{"compound": "CoNiZn4", "space_group": "Cmmm, No. 65", "method": "r2SCAN meta-GGA", "shortest Co–Zn bond length [Å]": 2.43, "shortest Ni–Zn bond length [Å]": 2.43}
{"compound": "Ca3Ga8", "space_group": "Immm, No. 71", "method": "r2SCAN meta-GGA", "closest Ga–Ga contact distance [Å]": 2.44, "shortest Ca–Ga bond length [Å]": 3.23}
{"compound": "KMg3(CO3)4", "space_group": "R32", "method": "r2SCAN meta-GGA", "shortest C–O bond length [Å]": 1.27, "shortest Mg–O bond length [Å]": 2.01, "shortest K–O bond length [Å]": 2.60}
{"compound": "CuZnRhF6", "space_group": "P4_2nm, No. 102", "method": "r2SCAN meta-GGA", "shortest Rh–F bond length [Å]": 2.02, "shortest Zn–F bond length [Å]": 2.02, "shortest Cu–F bond length [Å]": 2.07}
{"compound": "La3Co2Ge4", "space_group": "C2/m, No. 12", "method": "r2SCAN meta-GGA", "shortest Co–Ge bond length [Å]": 2.37, "shortest La–Co bond length [Å]": 3.13, "shortest La–Ge bond length [Å]": 3.13}
{"compound": "Sc2ZrGa9", "space_group": "P4/mmm, No. 123", "method": "r2SCAN meta-GGA", "closest Ga–Ga contact distance [Å]": 2.86, "shortest Sc–Ga bond length [Å]": 2.86, "shortest Zr–Ga bond length [Å]": 2.89}
{"compound": "Y6Ge2SiSe3", "space_group": "C2/m, No. 12", "method": "r2SCAN+rVV10", "shortest Y–Si bond length [Å]": 2.85, "shortest Y–Ge bond length [Å]": 2.86, "shortest Y–Se bond length [Å]": 2.97}
{"compound": "AgBiGeTe3", "space_group": "Imm2", "method": "r2SCAN+rVV10", "shortest Ge–Te bond length [Å]": 2.99, "shortest Ag–Te bond length [Å]": 3.02, "shortest Bi–Te bond length [Å]": 3.03}
{"compound": "NiCuSb", "space_group": "F-43m, No. 216", "method": "r2SCAN meta-GGA", "shortest Ni–Cu bond length [Å]": 2.50, "shortest Ni–Sb bond length [Å]": 2.50}
{"compound": "Y2ScCu4Ge2Si2", "space_group": "Immm, No. 71", "method": "r2SCAN meta-GGA", "shortest Cu–Si bond length [Å]": 2.45, "shortest Cu–Ge bond length [Å]": 2.49, "shortest Sc–Ge bond length [Å]": 2.82, "shortest Y–Cu bond length [Å]": 2.93}
{"compound": "Pr9Sb5O5", "space_group": "P4/n, No. 85", "method": "r2SCAN+rVV10", "shortest Pr–O bond length [Å]": 2.30, "shortest Pr–Sb bond length [Å]": 3.24}
{"compound": "Sr2LaNpP4", "space_group": "P2/m", "method": "r2SCAN+rVV10", "shortest Np–P bond length [Å]": 2.74, "shortest La–P bond length [Å]": 2.96, "shortest Sr–P bond length [Å]": 3.04}
{"compound": "C14H15N5O", "space_group": "P-1", "method": "r2SCAN+rVV10", "shortest H–N bond length [Å]": 1.02, "shortest C–H bond length [Å]": 1.08, "shortest C–O bond length [Å]": 1.23, "shortest C–N bond length [Å]": 1.29, "closest C–C contact distance [Å]": 1.37}
{"compound": "Sc6Mn2Ag", "space_group": "Immm", "method": "r2SCAN meta-GGA", "closest Mn–Mn contact distance [Å]": 2.44, "shortest Sc–Mn bond length [Å]": 2.65, "shortest Sc–Ag bond length [Å]": 2.92}
{"compound": "SrCu3Zr4O12", "space_group": "Im-3, No. 204", "method": "r2SCAN meta-GGA", "shortest Cu–O bond length [Å]": 1.98, "shortest Zr–O bond length [Å]": 2.10, "shortest Sr–O bond length [Å]": 2.75}
{"compound": "Na2PbUBr8", "space_group": "P2/m, No. 10", "method": "r2SCAN+U", "shortest U–Br bond length [Å]": 2.78, "shortest Na–Br bond length [Å]": 2.85, "shortest Pb–Br bond length [Å]": 2.92}
{"compound": "NaMnBr5", "space_group": "P-1, No. 2", "method": "r2SCAN+U+rVV10", "shortest Mn–Br bond length [Å]": 2.43, "shortest Na–Br bond length [Å]": 2.93}
{"compound": "Fr5TlF6", "space_group": "C2/m", "method": "r2SCAN meta-GGA", "shortest Tl–F bond length [Å]": 2.86, "shortest Fr–F bond length [Å]": 3.00}
{"compound": "Sm2Cu(SO4)2(TeO3)2", "space_group": "P-1, No. 2", "method": "r2SCAN meta-GGA", "shortest S–O bond length [Å]": 1.46, "shortest Te–O bond length [Å]": 1.89, "shortest Cu–O bond length [Å]": 1.94, "shortest Sm–O bond length [Å]": 2.34}
{"compound": "Na2Hg2PoO6", "space_group": "C2/m, No. 12", "method": "r2SCAN meta-GGA", "shortest Po–O bond length [Å]": 1.97, "shortest Hg–O bond length [Å]": 2.02, "shortest Na–O bond length [Å]": 2.37}
{"compound": "Na2SrZnBi2", "space_group": "Pmc2_1, No. 26", "method": "r2SCAN+rVV10", "shortest Zn–Bi bond length [Å]": 2.84, "shortest Na–Bi bond length [Å]": 3.11, "shortest Sr–Bi bond length [Å]": 3.35}
{"compound": "Sc2In3Ga3", "space_group": "Pmmm, No. 47", "method": "r2SCAN meta-GGA", "shortest Sc–Ga bond length [Å]": 2.97, "shortest In–Ga bond length [Å]": 2.99, "closest In–In contact distance [Å]": 3.02}
{"compound": "Rb2CaZrSe4", "space_group": "P2/m, No. 10", "method": "r2SCAN+rVV10", "shortest Zr–Se bond length [Å]": 2.69, "shortest Ca–Se bond length [Å]": 2.92, "shortest Rb–Se bond length [Å]": 3.30}
{"compound": "InGa3", "space_group": "Cmcm", "method": "r2SCAN meta-GGA", "closest Ga–Ga contact distance [Å]": 2.64, "shortest In–Ga bond length [Å]": 3.03}